Computed values

GGA-PBEsol gives orthorhombic RbKZnSi (Amm2) a mass density of 2.881 g cm⁻³, an average nearest-neighbor distance ⟨d$_{NN}$⟩ of 2.955 Å, a length of lattice vector a of 6.128 Å, a lattice constant b of 10.57 Å, a c-axis length of 7.761 Å and a mean Si–neighbor distance (2 nearest neighbors) of 2.355 Å.

HSE gives monoclinic Sc$_{2}$CuAgO$_{4}$ (P2/m) a mass density of 5.033 g cm⁻³, an average nearest-neighbor distance ⟨d$_{NN}$⟩ of 1.987 Å, a mean Cu–neighbor distance (2 nearest neighbors) of 1.877 Å and a mean Ag–neighbor distance (2 nearest neighbors) of 2.032 Å.

r²SCAN gives tetragonal CsKTeCl$_{4}$I$_{2}$ (I-4m2) a mass density of 3.530 g cm⁻³, an average nearest-neighbor distance ⟨d$_{NN}$⟩ of 2.930 Å, a mean Cs–neighbor distance (12 nearest neighbors) of 3.873 Å and a mean K–neighbor distance (12 nearest neighbors) of 3.873 Å.

HSE predicts that orthorhombic ordered Ba$_{0.75}$Sr$_{0.25}$O (Amm2) has a mass density of 4.504 g cm⁻³, an average nearest-neighbor distance ⟨d$_{NN}$⟩ of 2.488 Å, a length of lattice vector a of 4.244 Å, a lattice constant b of 9.987 Å, a c-axis length of 9.806 Å and a mean Ba–neighbor distance (4 nearest neighbors) of 2.558 Å.

HSE predicts that orthorhombic CuGaSeTe (I2$_{1}$2$_{1}$2$_{1}$) has a mass density of 5.678 g cm⁻³, an average nearest-neighbor distance ⟨d$_{NN}$⟩ of 2.493 Å, a length of lattice vector a of 5.843 Å, a lattice constant b of 5.890 Å, a c-axis length of 11.55 Å and a mean Ga–neighbor distance (4 nearest neighbors) of 2.535 Å.

r²SCAN gives BaSr8MgLa2 (Imm2) a mass density of 3.180 g cm⁻³, an average nearest-neighbor distance ⟨d$_{NN}$⟩ of 3.931 Å, a length of lattice vector a of 12.34 Å, a lattice constant b of 13.45 Å, a c-axis length of 7.177 Å and a mean Ba–neighbor distance (12 nearest neighbors) of 4.194 Å.

HSE predicts that monoclinic Ba$_{2}$SrIn$_{2}$As$_{2}$P$_{2}$ (Cm) has a mass density of 5.071 g cm⁻³, an average nearest-neighbor distance ⟨d$_{NN}$⟩ of 2.801 Å, a length of lattice vector a of 16.60 Å, a lattice constant b of 4.291 Å, a c-axis length of 7.830 Å and a lattice parameter β (conventional cell) of 109.3 °.

r²SCAN predicts that tetragonal La$_{4}$Ni$_{5}$PtMn$_{2}$Si$_{8}$ (I-42m) has a mass density of 6.817 g cm⁻³, an average nearest-neighbor distance ⟨d$_{NN}$⟩ of 2.543 Å, a length of lattice vector a of 5.789 Å, a c-axis length of 20.04 Å, a mean Ni–neighbor distance (4 nearest neighbors) of 2.367 Å and a mean Pt–neighbor distance (4 nearest neighbors) of 2.532 Å.

GGA-PBEsol gives monoclinic Mg$_{2}$CdO$_{3}$ (P2/m) a mass density of 5.369 g cm⁻³, an average nearest-neighbor distance ⟨d$_{NN}$⟩ of 2.170 Å, a length of lattice vector a of 5.413 Å, a lattice constant b of 3.113 Å, a c-axis length of 7.673 Å and a lattice parameter β (conventional cell) of 90.12 °.

r²SCAN gives Ga3Al2AsNP3 (C2221) a mass density of 4.011 g cm⁻³, an average nearest-neighbor distance ⟨d$_{NN}$⟩ of 2.171 Å, a length of lattice vector a of 5.313 Å, a lattice constant b of 26.10 Å, a c-axis length of 5.314 Å and a mean N–neighbor distance (4 nearest neighbors) of 1.994 Å.

r²SCAN gives cubic ordered CrFe$_{2}$Al$_{0.25}$Ga$_{0.75}$ (P-43m) a mass density of 7.335 g cm⁻³, an average nearest-neighbor distance ⟨d$_{NN}$⟩ of 2.538 Å, a length of lattice vector a of 5.864 Å, a mean Al–neighbor distance (8 nearest neighbors) of 2.540 Å and a mean Ga–neighbor distance (8 nearest neighbors) of 2.539 Å.

GGA-PBEsol predicts that monoclinic Y$_{5}$Rh$_{2}$O$_{12}$ (C2/m) has a mass density of 5.726 g cm⁻³, an average nearest-neighbor distance ⟨d$_{NN}$⟩ of 2.104 Å, a length of lattice vector a of 12.21 Å, a lattice constant b of 5.842 Å, a c-axis length of 7.171 Å and a lattice parameter β (conventional cell) of 107.2 °.

r²SCAN predicts that triclinic NiPtCu$_{12}$ (P-1) has a mass density of 10.32 g cm⁻³, an average nearest-neighbor distance ⟨d$_{NN}$⟩ of 2.514 Å, a length of lattice vector a of 4.406 Å, a lattice constant b of 5.137 Å, a c-axis length of 8.003 Å and a mean Ni–neighbor distance (12 nearest neighbors) of 2.550 Å.

r2SCAN+D3(BJ) gives monoclinic HfZr$_{2}$Se$_{3}$S$_{3}$ (Cm) a mass density of 5.321 g cm⁻³, an average nearest-neighbor distance ⟨d$_{NN}$⟩ of 2.583 Å, a length of lattice vector a of 13.65 Å, a lattice constant b of 3.714 Å, a c-axis length of 8.863 Å and a lattice parameter β (conventional cell) of 105.5 °.

r²SCAN gives monoclinic CuAu$_{3}$Ag$_{2}$Zn$_{8}$ (Pm) a mass density of 10.26 g cm⁻³, an average nearest-neighbor distance ⟨d$_{NN}$⟩ of 2.552 Å, a length of lattice vector a of 7.361 Å, a lattice constant b of 4.335 Å, a c-axis length of 7.506 Å and a lattice parameter β (conventional cell) of 109.7 °.

r²SCAN predicts that Ni4Pd2InSn (Amm2) has a mass density of 10.23 g cm⁻³, an average nearest-neighbor distance ⟨d$_{NN}$⟩ of 2.617 Å, a length of lattice vector a of 4.325 Å, a lattice constant b of 5.472 Å, a c-axis length of 9.340 Å and a mean Ni–neighbor distance (12 nearest neighbors) of 2.686 Å.

r²SCAN gives NiCo (P2/m) a mass density of 9.211 g cm⁻³, an average nearest-neighbor distance ⟨d$_{NN}$⟩ of 2.437 Å, a length of lattice vector a of 6.049 Å, a lattice constant b of 2.443 Å, a c-axis length of 8.611 Å and a lattice parameter β (conventional cell) of 90.92 °.

r²SCAN predicts that orthorhombic Zr$_{3}$NbTa$_{2}$Au$_{4}$ (Amm2) has a mass density of 13.27 g cm⁻³, an average nearest-neighbor distance ⟨d$_{NN}$⟩ of 2.868 Å, a length of lattice vector a of 4.905 Å, a lattice constant b of 4.905 Å, a c-axis length of 15.77 Å and a mean Nb–neighbor distance (14 nearest neighbors) of 3.099 Å.

GGA-PBEsol gives monoclinic ordered LaAs$_{0.4}$P$_{0.4}$Sb$_{0.2}$ (C2/m) a mass density of 5.947 g cm⁻³, an average nearest-neighbor distance ⟨d$_{NN}$⟩ of 3.016 Å, a length of lattice vector a of 14.34 Å, a lattice constant b of 4.322 Å, a c-axis length of 10.66 Å and a lattice parameter β (conventional cell) of 119.6 °.

r²SCAN gives orthorhombic Fe$_{3}$Ga$_{2}$SiGe$_{3}$ (Cmcm) a mass density of 7.730 g cm⁻³, an average nearest-neighbor distance ⟨d$_{NN}$⟩ of 2.411 Å, a length of lattice vector a of 3.670 Å, a lattice constant b of 12.43 Å, a c-axis length of 10.42 Å and a mean Si–neighbor distance (7 nearest neighbors) of 2.422 Å.

GGA-PBEsol gives monoclinic Au$_{3}$In$_{3}$S$_{3}$Te$_{2}$Se (Cm) a mass density of 6.835 g cm⁻³, an average nearest-neighbor distance ⟨d$_{NN}$⟩ of 2.560 Å, a length of lattice vector a of 7.503 Å, a lattice constant b of 12.98 Å, a c-axis length of 7.231 Å and a lattice parameter β (conventional cell) of 109.5 °.

r²SCAN predicts that MgTi2CuZn2CdSi2 (Amm2) has a mass density of 5.706 g cm⁻³, an average nearest-neighbor distance ⟨d$_{NN}$⟩ of 2.495 Å, a length of lattice vector a of 3.890 Å, a lattice constant b of 11.25 Å, a c-axis length of 6.423 Å and a mean Mg–neighbor distance (15 nearest neighbors) of 3.016 Å.

r²SCAN predicts that orthorhombic Ti$_{3}$TaNb$_{2}$GeSi$_{2}$ (Amm2) has a mass density of 7.375 g cm⁻³, an average nearest-neighbor distance ⟨d$_{NN}$⟩ of 2.589 Å, a length of lattice vector a of 3.553 Å, a lattice constant b of 11.83 Å, a c-axis length of 6.849 Å and a mean Nb–neighbor distance (11 nearest neighbors) of 2.879 Å.

r²SCAN gives tetragonal Zr$_{5}$NbPt$_{2}$ (P-4m2) a mass density of 9.945 g cm⁻³, an average nearest-neighbor distance ⟨d$_{NN}$⟩ of 2.753 Å, a length of lattice vector a of 5.413 Å, a c-axis length of 5.352 Å, a mean Nb–neighbor distance (14 nearest neighbors) of 3.128 Å and a mean Zr–neighbor distance (14 nearest neighbors) of 3.135 Å.

r²SCAN predicts that monoclinic Ta$_{11}$TiSn$_{2}$Pb$_{2}$ (C2) has a mass density of 14.86 g cm⁻³, an average nearest-neighbor distance ⟨d$_{NN}$⟩ of 2.725 Å, a length of lattice vector a of 12.96 Å, a lattice constant b of 7.505 Å, a c-axis length of 7.541 Å and a lattice parameter β (conventional cell) of 124.9 °.

r²SCAN predicts that monoclinic ordered Ta$_{0.25}$Nb$_{0.75}$NiSi (Pm) has a mass density of 8.360 g cm⁻³, an average nearest-neighbor distance ⟨d$_{NN}$⟩ of 2.398 Å, a length of lattice vector a of 6.205 Å, a lattice constant b of 3.670 Å, a c-axis length of 7.037 Å and a lattice parameter β (conventional cell) of 90.06 °.

HSE gives orthorhombic Ba$_{6}$Au$_{3}$SbAs$_{2}$ (Immm) a mass density of 7.073 g cm⁻³, an average nearest-neighbor distance ⟨d$_{NN}$⟩ of 3.465 Å, a length of lattice vector a of 5.713 Å, a lattice constant b of 8.092 Å, a c-axis length of 17.13 Å and a mean Sb–neighbor distance (8 nearest neighbors) of 3.571 Å.

rev-vdW-DF2 predicts that orthorhombic ordered NpOI$_{0.5}$Br$_{0.5}$ (Imma) has a mass density of 8.711 g cm⁻³, an average nearest-neighbor distance ⟨d$_{NN}$⟩ of 2.619 Å, a length of lattice vector a of 5.557 Å, a lattice constant b of 5.572 Å, a c-axis length of 17.56 Å and a mean I–neighbor distance (17 nearest neighbors) of 3.747 Å.

r²SCAN predicts that monoclinic ordered Hf$_{2}$TiSi$_{0.5}$Ge$_{1.5}$ (Cm) has a mass density of 9.760 g cm⁻³, an average nearest-neighbor distance ⟨d$_{NN}$⟩ of 2.582 Å, a length of lattice vector a of 10.96 Å, a lattice constant b of 3.805 Å, a c-axis length of 9.802 Å and a lattice parameter β (conventional cell) of 118.5 °.

GGA-PBEsol predicts that monoclinic HgZn2STeSe (No. 8) has a mass density of 6.294 g cm⁻³, an average nearest-neighbor distance ⟨d$_{NN}$⟩ of 2.453 Å, a length of lattice vector a of 21.66 Å, a lattice constant b of 4.129 Å, a c-axis length of 7.105 Å and a lattice parameter β (conventional cell) of 108.8 °.

r²SCAN predicts that orthorhombic ordered Ba$_{0.5}$Sr$_{0.5}$Se$_{0.75}$Te$_{0.25}$ (Pmmm) has a mass density of 4.713 g cm⁻³, an average nearest-neighbor distance ⟨d$_{NN}$⟩ of 3.258 Å, a length of lattice vector a of 4.669 Å, a lattice constant b of 6.565 Å, a c-axis length of 9.362 Å and a mean Ba–neighbor distance (6 nearest neighbors) of 3.299 Å.

r2SCAN+rVV10 gives triclinic ordered SiSe$_{0.25}$S$_{0.75}$ (P1) a mass density of 2.629 g cm⁻³, an average nearest-neighbor distance ⟨d$_{NN}$⟩ of 2.172 Å, a length of lattice vector a of 5.176 Å, a lattice constant b of 5.176 Å, a c-axis length of 7.068 Å and a mean Se–neighbor distance (2 nearest neighbors) of 2.286 Å.